{"formula": "Al2Pd", "sg": "Fm-3m, No. 225", "xc": "HSE06 hybrid DFT", "remark": "doubtful: it includes the strain energy of another functional's geometry", "formation energy [eV/atom]": -0.72}
{"formula": "MgPdPt4Sb", "sg": "P4/mmm, No. 123", "case": "neutral Pt vacancy, 28-atom cell, from the pure elements", "xc": "r2SCAN meta-GGA", "formation energy [eV]": 1.41}